DFT results

4H-SiC (space group P63mc), vanadium (V, which isn't a vacancy) on Si's site next to interstitial H, 4H polytype, charge 0, spin 1, on the quasi-cubic site of Si, about Cs symmetry, nucleus: C with 3 Si at 1.84 Å and 1 V at 1.97 Å, 1.97 Å from the atom with the most spin, mean of 2 alike; HSE; smallest-magnitude principal value of the ¹³C hyperfine tensor -8.00 MHz; intermediate-magnitude principal value of the ¹³C hyperfine tensor -11.9 MHz; largest-magnitude principal value of the ¹³C hyperfine tensor -13.1 MHz; core-polarization contribution to the ¹³C isotropic hyperfine coupling constant 1.72 MHz
C (space group Fd-3m), Ni on C's site, charge -2, spin 1, about C3v symmetry, nucleus: C with 4 C at 1.48 to 1.55 Å, 2.63 Å from the atom with the most spin, mean of 3 alike; HSE; smallest-magnitude principal value of the ¹³C hyperfine tensor -4.72 MHz; intermediate-magnitude principal value of the ¹³C hyperfine tensor -6.73 MHz; largest-magnitude principal value of the ¹³C hyperfine tensor -6.82 MHz; core-polarization contribution to the ¹³C isotropic hyperfine coupling constant 0.55 MHz
silicon (Si), carbon-indium pair (C_Si–In_Si), charge 0, spin 1/2, about Cs symmetry, nucleus: C with 3 Si at 1.94 to 1.95 Å and 1 In at 2.31 Å, part of the defect, 4.17 Å from the atom with the most spin; HSE (remark: the cell is far too small for this state); smallest-magnitude principal value of the ¹³C hyperfine tensor 1.70 MHz; intermediate-magnitude principal value of the ¹³C hyperfine tensor -1.84 MHz; largest-magnitude principal value of the ¹³C hyperfine tensor -2.35 MHz; core-polarization contribution to the ¹³C isotropic hyperfine coupling constant -1.02 MHz
sinoite (disilicon dinitride oxide), carbon-carbon pair (C_N–C_N), charge -1, spin 1/2, about C1 symmetry, nucleus: C with 3 Si at 1.75 to 1.76 Å, part of the defect, 2.82 Å from the atom with the most spin; HSE; smallest-magnitude principal value of the ¹³C hyperfine tensor 35.9 MHz; intermediate-magnitude principal value of the ¹³C hyperfine tensor 36.4 MHz; largest-magnitude principal value of the ¹³C hyperfine tensor 87.5 MHz; core-polarization contribution to the ¹³C isotropic hyperfine coupling constant -19.0 MHz